ordered Si₀.₃₇₅Ge₀.₆₂₅ in Cm, No. 8
functional: HSE06 hybrid DFT
calculated E_g: 0.8 eV